DFT results

According to rev-vdW-DF2, AlBrCl_ads → AlBr_ads + Cl_ads on aluminum-terminated Al₃Ta(110) (remark: this method missed its lab check) has an energy barrier for the surface reaction from the adsorbed initial state of 0.51 eV.
According to rev-vdW-DF2, dissociation of adsorbed O₂ into 2 adsorbed O atoms on Ru(101̄5) at an O precoverage of 8.9 nm⁻² (supercell area of 1.35 nm²) (remark: this method missed its lab check on clean surfaces' barriers; the layer rearranges into a higher form than its reference, and a lower one may exist; the search may have missed a lower arrangement of the layer) has an energy barrier for the surface reaction from the adsorbed initial state of 0.39 eV, a reverse barrier referenced to the products adsorbed separately of 2.38 eV and a change in transition-state energy from the clean surface, with both energies relative to the gas of 1.50 eV.